PBEsol (partly with r2SCAN force constants) + T-matrix and Boltzmann transport run on 4H-SiC [P63mc], Ba on Si's site, 4H polytype, quasi-cubic (k) Si site, charge -2, no free-carrier scattering, 1e20 defects/cm³ (remark: the same calculation in r2SCAN missed its lab check on dopants that give free carriers; from a small supercell, whose images affect the defect strongly) finished: mean phonon-defect scattering rate at 2 THz (mass perturbation only) = 1.8 ns⁻¹, mean phonon-defect scattering rate at 3 THz (mass perturbation only) = 16 ns⁻¹, mean phonon-defect scattering rate at 4 THz (mass perturbation only) = 170 ns⁻¹, mean phonon-defect scattering rate at 6 THz (mass perturbation only) = 170 ns⁻¹, mean phonon-defect scattering rate at 8 THz (mass perturbation only) = 64 ns⁻¹, mean phonon-defect scattering rate at 12 THz (mass perturbation only) = 65 ns⁻¹